First-principles data

crystal; space group; case; functional; result
CaBe2(BO3)2; P-1; -; AFQMC on cohesion (with the RPA's size correction); "auxiliary-field QMC cohesive energy E_coh 6.36 eV/atom; ratio of the correlation contribution to the total cohesive energy 25 %"
TlCr3V2S8; Cm; -; r²SCAN; "D_calc 4.59 g/cc; formation energy with respect to competing phases 0 meV/atom; E_coh per atom 4.33 eV/atom"
monoclinic ZnLa2O4; P2_1; -; a learned potential, on a structure that the potential relaxed and DFT didn't; "volume after relaxation with a machine-learning interatomic potential instead of DFT 15.55 A^3/atom; MLIP formation energy (MLIP-relaxed structure, no DFT relaxation) -3.013 eV/atom; MLP-predicted formation energy with respect to competing phases for a structure relaxed by the MLP only, without DFT 180 meV/atom"
orthorhombic ZrScLiO4; Pmc2_1; compare: mixture; RPBE; "volume V from the Hammer–Hansen–Nørskov functional (RPBE) 12.45 A^3/atom; energy of formation E_f at the RPBE level -2.996 eV/atom"
orthorhombic GaKH4; Cmcm; -; r²SCAN; H Bader charge -0.48 e
monoclinic NaP; P2_1/c; -; PBE; formation energy per atom -0.41 eV/atom
monoclinic MnSbO2F; Cc; -; r²SCAN+U; volume per atom 15.2 A^3/atom
Gd2AuAl6Si4; R-3m; -; PBE; formation energy per atom -0.40 eV/atom